First-principles data

compound & space group & case & theory & remark & result \\
\hline
amorphous In-Ga-Zn oxide (In:Ga:Zn = 2:1:3) & - & O atom (bonded to 1 In and 3 Zn; to 4 Zn without the defect; 2.99 Å from the defect) at an O vacancy holding one H (charge -1; as H on metal; the missing O was bonded to 1 Ga and 3 Zn; nearest metals Ga at 1.8 Å, Zn at 1.9 Å, Zn at 2.5 Å, Zn at 2.9 Å and Zn at 3.3 Å) & DFT (r2SCAN) & such values missed their lab check; a learned potential made the glass; it may ionize in a larger cell; metals trap two of the electrons, and in HSE06 such forms are almost never as stable as charge +1 & quadrupole coupling C_Q of ¹⁷O -2.74 MHz; field-gradient asymmetry η 0.67 \\
β-gallia & C2/m, #12 & pair made of a substitutional Zn impurity at the Ga site and a substitutional S impurity at the O site, ground-state configuration in each charge state & DD-r²SCAN & not checked against measurements & relaxation volume (charge -1, Fermi level at the valence band top) 13.1 Å³; relaxation volume (charge -1, Fermi level at the conduction band bottom) 6.0 Å³; slope of the formation energy with tensile biaxial strain in the (001) plane (charge -1, Fermi level at the valence band top) -188 meV/%; slope of the formation energy with tensile strain under uniaxial stress along [100] (charge -1, Fermi level at the valence band top) -20 meV/% \\
Si(110) with adsorbed H covering the rest of the surface & - & band of the Ge-Si stretch of SiH2 bonded to Cl and Ge (one mode per cell) at the reacting site after the step SiH2Cl2(g) → SiH2Cl* + Cl* (at two bonded surface atoms (bare Ge and bare Ge)), 1.3 nm² supercell & r²SCAN+rVV10 & not checked against measurements; the product may have lower forms; less sure, as it couples to atoms that were held & infrared intensity (per cell, field normal to the surface) 0.0 km/mol \\
reactant complex of the gas-phase protolysis SiH(N(CH3)2)3 + HCl → SiHCl(N(CH3)2)2 + HN(CH3)2 & - & calculated as a singlet & ωB97X-D3(BJ) & - & entropy at 298 K and 1 bar relative to the separated reactants -142.1 J/(mol K); total Hirshfeld charge on the first reactant's atoms 0.43 e \\
aqueous-phase Zr–O bond scission via O-attack of NH$_2$OH on the ZrO$_2$ model cluster Zr(OH)$_3$-OZr(OH)$_3$ & - & microsolvated by 3 extra waters, 1 mol/L etchant, metal binds the entering ligand first & LC-ωPBE-D3(BJ)/SMD//B3LYP-D4 & this method missed its lab check; the change with temperature is unreliable; the metal has fewer neighbors than in many solids, so may react far more easily than its film; the metal may hold too few waters; ωB97M-V's barriers on metals are below measured ones; forms with a further bridge, which can be much lower, were left out & log10 of the Eyring rate per bond in s⁻¹ (80 °C, 1 mol/L of etchant) 5.3 \\
Ga(CH$_2$)(CH$_3$)$_2$ + HBr abstraction channel of the gas-phase Br + Ga(CH$_3$)$_3$ reaction & - & - & PW6B95-D3(BJ)//ωB97X-D3(BJ) & the same calculation in ωB97M-V missed its lab check on activation energies; the saddle lies below the separated products & activation enthalpy at 298 K (from separated reactants, doublet path) 36.9 kJ/mol \\
GaN(10-10) with a single OH on each outermost Ga and a single H on each outermost N & - & recoil ejection of NH from the surface, whole NH group kicked along the outward surface normal, 3 N–Ga bonds to the surface, group's N atom 2.22 Å below the topmost atom, 0.99 nm² cell, 0 K & PBEsol on r²SCAN geometries & not checked against measurements & frozen-atom removal energy (to take neutral NH far away with every atom frozen) 6.90 eV \\
amorphous phase of In-Ga-Zn-O with 10:1:1 cation stoichiometry & - & In atom (bonded to 6 O at 2.06 to 2.29 Å) (the higher in coupling of 2 such), defect-free quenched configuration #5 & LAK on r²SCAN geometries & such values missed their lab check, which had only other elements; a learned potential made the glass & quadrupole coupling C_Q of ¹¹⁵In 179 MHz \\
bare Mo(110) & - & band of the C-O stretch of O bonded to C and two Mo (the lower in wavenumber of 2 such; one mode per cell) at the reacting site after the step CoCp(CO)2 → Co(C5H5)(CO)* + CO*, 1.1 nm² cell & r²SCAN+rVV10 & the product may have lower forms & mean length of the stretching bonds 1.339 Å; Cartesian force constant between the bond's two atoms (along the bond) 26.7 eV/Å² \\
O vacancy near the a-Al$_2$O$_3$/monolayer-MoS$_2$ interface & - & within amorphous Al$_2$O$_3$ at 3.7 Å from interface 1, bonded neighbors of site: 3 Al, E$_F$ − E$_V$(monolayer MoS$_2$) = 0, vs. molecular O$_2$ & HSE06+D3(BJ) & one site in one model; includes a wider rearrangement of the stack; the defect moves or rebonds away from this site; not converged with the cell's size; a lower structure may be missing; not checked against measurements & formation energy (charge +2) 0.54 eV \\
single-layer GaInSe$_2$Te with the α-In$_2$Se$_3$ structure, layer sequence Se–Ga–Te–In–Se from the bottom & - & AbBaC-stacked and polar, not strained to the reference, which is the polar form with its tetrahedral metal below & DFT (PBEsol) & not checked against measurements; rough, as the gap is nearly or fully closed; the gap closes away from the polar form, so it's sensitive to the k-mesh & energy relative to the polar form -0.48 meV per 5-atom cell \\
amorphous InGaO_x (In/Ga = 1/2) & - & Ga atom (bonded to 4 O; to 5 O without the defect; 2.40 Å from the defect) at an O vacancy (charge +2; the missing O was bonded to 2 In and 2 Ga; nearest metals Ga at 2.3 Å, In at 2.4 Å, Ga at 2.4 Å, In at 2.4 Å and Ga at 3.3 Å) & LAK on r²SCAN geometries & such values missed their lab check; a learned potential made the glass & quadrupole coupling C_Q of ⁷¹Ga 4.2 MHz \\
adsorbate-free monoclinic WO$_3$(001) & - & recoil ejection of WO from the surface, outward normal recoil of the entire WO group, E = 13.67 eV (5 W-O bonds to the substrate, W depth 1.65 Å from the topmost atom), 1.08 nm² lateral cell, 0 K, 1 trajectory, ejected fragment = kicked atoms + ligands carried along − any that split off & r²SCAN molecular dynamics & may be off, as the trajectory didn't conserve energy well & rise of the departing fragment (at 15.33 fs) 0.54 Å; rise of the departing fragment (at 31.24 fs) 1.03 Å; rise of the departing fragment (at 52.18 fs) 1.52 Å; rise of the departing fragment (at 80.25 fs) 2.04 Å; rise of the departing fragment (at 107.25 fs) 2.55 Å; rise of the departing fragment (at 137.25 fs) 3.03 Å \\
reaction Si$_2$H$_6$* + Cl* → SiH$_3$SiH$_2$* + HCl* on Ni/Si-terminated NiSi(111) precovered with 6.9 Cl per nm² & - & 1.16 nm² surface supercell & optB88-vdW//rev-vdW-DF2 & the same calculation in rev-vdW-DF2 missed its lab check on clean surfaces' barriers; the surface itself rearranges & reverse activation barrier from the separately adsorbed products 1.21 eV \\
amorphous InZnO_x (In/Zn = 1/3) & - & O atom (bonded to 2 In and 2 Zn; 2.45 Å from the defect) at an O vacancy with one H 4.1 Å away (charge -1; as H on metal; the missing O was bonded to 1 In and 3 Zn; the metals nearest to the vacant site are In at 1.4 Å, Zn at 1.8 Å, Zn at 2.1 Å, Zn at 2.7 Å and Zn at 3.3 Å) & DFT (r2SCAN) & such values missed their lab check; a learned potential made the glass; it may ionize in a larger cell; metals trap two of the electrons, and in HSE06 such forms are almost never as stable as charge +1; the sign means little, as η is near 1 & quadrupole coupling C_Q of ¹⁷O 1.58 MHz; field-gradient asymmetry η 1 \\
amorphous InGaO_x (In/Ga = 2/1) & - & In atom (bonded to 4 O at 2.05 to 2.08 Å), defect-free quenched configuration #6 & LAK on r²SCAN geometries & such values missed their lab check, which had only other elements; a learned potential made the glass & quadrupole coupling C_Q of ¹¹⁵In 153 MHz \\